First-principles data

With PBEsol, we obtain for a tin substitutional on germanium in orthorhombic PtGe (on 1 of 16 sublattice sites) an electronic density of states near the Fermi level (within about 0.4 eV) of 0.274 states/eV per atom.

With WC, we obtain for monoclinic Al₂InB₃Sb₆ (Cm, #8) an electronic density of states near the Fermi level (within about 0.4 eV) of 0.098 states/eV per atom.

Calculations on an aluminum substitutional on silicon (site 2 of 6) in monoclinic Si₆GeCSn₄ (Pm, #6) (dopant: Al, 8.33%) with AM05 (remark: doubtful) yield an electronic density of states near the Fermi level (within about 0.4 eV) of 0.175 states/eV per atom.

With PBE+D3(BJ), we obtain for a bismuth substitutional on tellurium in trigonal Hf₂ZrSe₅Te (P3m1, #156) (on 1 of 4 sublattice sites) an electronic density of states near the Fermi level (within about 0.4 eV) of 0.220 states/eV per atom.

Calculations on tetragonal Ag₂NiSn (P4/nmm, #129) with PBEsol yield an electronic density of states near the Fermi level (within about 0.4 eV) of 0.449 states/eV per atom.

Calculations on Sc substituting for Zr in ZrOs2 (P63/mmc) (1 in 12) with r2SCAN yield an electronic density of states near the Fermi level (within about 0.4 eV) of 0.858 states/eV per atom.

Calculations on Mn substituting for Ti in ZrTiH2 (Pmmm) (1 in 8) with PBEsol yield an electronic density of states near the Fermi level (within about 0.4 eV) of 0.593 states/eV per atom, a near-EF spin polarization of -2.22 %, a net spin magnetic moment per cell of 3.137 Bohr magnetons and a largest on-site spin moment of 2.423 Bohr magnetons.

With vdW-DF-C09, we obtain for P substituting for S (site 1 of 2) in GeSSe (P3m1) (12.5% P) an electronic density of states near the Fermi level (within about 0.4 eV) of 0.283 states/eV per atom.